Q: What does PET-OMAD-S (machine-learned potential) give for BeZnSeTe in I-4m2?
A: The polycrystalline shear wave velocity is 2.487 km s⁻¹ and the Debye temperature derived from elastic moduli is 293.2 K.

Task: estimate the GGA-PBEsol result for Pd4FeV in Cmmm (remark: doubtful).
Answer: polycrystalline shear wave velocity 2.806 km s⁻¹ and Debye temperature derived from elastic moduli 390.0 K

Task: estimate the GGA-PBEsol result for CoReGe in P-62m.
Answer: polycrystalline shear wave velocity 2.900 km s⁻¹ and Debye temperature derived from elastic moduli 413.7 K

Q: What does GGA-PBEsol give for CdCa2Te3 in Immm (keeping the Ca2MgTe3 lattice)?
A: The polycrystalline shear wave velocity is 2.077 km s⁻¹ and the Debye temperature derived from elastic moduli is 223.4 K.

Q: What does GGA-PBEsol give for NiScO3 in R3c?
A: The polycrystalline shear wave velocity is 3.564 km s⁻¹ and the Debye temperature derived from elastic moduli is 553.6 K.

Task: estimate the PET-OMat-S+D3(BJ) (machine-learned potential) result for In2LiAgTe4 in Aem2.
Answer: polycrystalline shear wave velocity 1.288 km s⁻¹ and Debye temperature derived from elastic moduli 135.2 K

Task: estimate the GGA-PBEsol result for CoCrCaC2 in I-4m2.
Answer: polycrystalline shear wave velocity 3.628 km s⁻¹ and Debye temperature derived from elastic moduli 525.3 K

Task: estimate the PET-OMAD-S (machine-learned potential) result for TlHg2LiTe4 in Ama2.
Answer: polycrystalline shear wave velocity 1.222 km s⁻¹ and Debye temperature derived from elastic moduli 126.5 K

Task: estimate the r²SCAN result for Au3ZrS4 in P-43m (remark: doubtful).
Answer: polycrystalline shear wave velocity 1.406 km s⁻¹ and Debye temperature derived from elastic moduli 157.4 K

Task: estimate the r²SCAN result for CuNiCoW in Pmmm.
Answer: polycrystalline shear wave velocity 1.923 km s⁻¹ and Debye temperature derived from elastic moduli 283.9 K

Q: What does GGA-PBEsol give for Fe4Mn2SiGe in P4/mmm?
A: The polycrystalline shear wave velocity is 3.005 km s⁻¹ and the Debye temperature derived from elastic moduli is 456.1 K.

Task: estimate the PET-OMAD-S (machine-learned potential) result for TiHf3P4 in P-3m1.
Answer: polycrystalline shear wave velocity 3.008 km s⁻¹ and Debye temperature derived from elastic moduli 388.3 K

Q: What does PET-OMat-S (machine-learned potential) give for Ni3CoTi4 in P-1 (P-1 ordered phase, 50% dissimilar pairs)?
A: The polycrystalline shear wave velocity is 2.395 km s⁻¹ and the Debye temperature derived from elastic moduli is 337.3 K.

Q: What does HSE06 give for Ni2PdPtFe2 in P4/mmm (remark: doubtful: it relaxed to a cell whose proportions differ from the given one's by over 8%)?
A: The polycrystalline shear wave velocity is 2.357 km s⁻¹ and the Debye temperature derived from elastic moduli is 334.3 K.

Q: What does SOGGA give for Ag3Pt in P63/mmc (starting from the Cmcm structure)?
A: The polycrystalline shear wave velocity is 1.663 km s⁻¹ and the Debye temperature derived from elastic moduli is 215.5 K.

Q: What does PET-MAD-S 1.6 (machine-learned potential) give for HgZnMg2Te4 in Amm2?
A: The polycrystalline shear wave velocity is 1.716 km s⁻¹ and the Debye temperature derived from elastic moduli is 178.9 K.

Task: estimate the GGA-PBEsol result for TaCu in P4/nmm.
Answer: polycrystalline shear wave velocity 1.776 km s⁻¹ and Debye temperature derived from elastic moduli 244.5 K

Task: estimate the GGA-PBEsol result for Al3Co2Ni in I4/mmm.
Answer: polycrystalline shear wave velocity 3.481 km s⁻¹ and Debye temperature derived from elastic moduli 515.2 K

Task: estimate the GGA-PBEsol result for Mo4W4Nb3Ta3 in Amm2 (Amm2 ordered phase, 67% dissimilar pairs).
Answer: polycrystalline shear wave velocity 2.669 km s⁻¹ and Debye temperature derived from elastic moduli 351.2 K

Q: What does PET-OMat-S (machine-learned potential) give for Pd6FeMg in Cmcm?
A: The polycrystalline shear wave velocity is 2.198 km s⁻¹ and the Debye temperature derived from elastic moduli is 296.6 K.

Q: What does r²SCAN give for Ir2CoCr13 in P4/mmm (keeping the Fe13CoIr2 lattice) (remark: doubtful)?
A: The polycrystalline shear wave velocity is 3.737 km s⁻¹ and the Debye temperature derived from elastic moduli is 535.7 K.

Q: What does r²SCAN give for TiPdNi2Ge2 in P4mm?
A: The polycrystalline shear wave velocity is 2.564 km s⁻¹ and the Debye temperature derived from elastic moduli is 357.0 K.

Q: What does PET-MAD-S 1.6 (machine-learned potential) give for Ag2Ir2Ca3SrN2 in Pmma?
A: The polycrystalline shear wave velocity is 2.321 km s⁻¹ and the Debye temperature derived from elastic moduli is 281.7 K.

Q: What does r²SCAN give for BaSr2MgTe4 in P2/m?
A: The polycrystalline shear wave velocity is 2.021 km s⁻¹ and the Debye temperature derived from elastic moduli is 201.5 K.

Task: estimate the r²SCAN result for fergusonite NbYO4 in C2/c.
Answer: polycrystalline shear wave velocity 3.388 km s⁻¹ and Debye temperature derived from elastic moduli 489.0 K

Q: What does GGA-PBEsol give for Cu2SiSeS2 in Cc?
A: The polycrystalline shear wave velocity is 2.806 km s⁻¹ and the Debye temperature derived from elastic moduli is 356.8 K.

Q: What does GGA-PBEsol give for HgPb2S2Te in Cm?
A: The polycrystalline shear wave velocity is 1.452 km s⁻¹ and the Debye temperature derived from elastic moduli is 158.1 K.

Task: estimate the r²SCAN result for In3Ni2Co in P4/mmm.
Answer: polycrystalline shear wave velocity 2.336 km s⁻¹ and Debye temperature derived from elastic moduli 314.0 K

Task: estimate the Stillinger-Weber (force field) result for Zn2HgCdTe4 in Amm2 (Cm ordered phase, 46% dissimilar pairs).
Answer: polycrystalline shear wave velocity 1.730 km s⁻¹ and Debye temperature derived from elastic moduli 183.9 K

Q: What does MACE-MPA-0 (machine-learned potential) give for MnMg6As2 in P3?
A: The polycrystalline shear wave velocity is 2.038 km s⁻¹ and the Debye temperature derived from elastic moduli is 249.9 K.

Q: What does r²SCAN give for Fe6BSi2 in P-62m?
A: The polycrystalline shear wave velocity is 3.881 km s⁻¹ and the Debye temperature derived from elastic moduli is 584.2 K.

Task: estimate the rVV10 result for C6N4 in P-43m.
Answer: polycrystalline shear wave velocity 10.10 km s⁻¹ and Debye temperature derived from elastic moduli 1753 K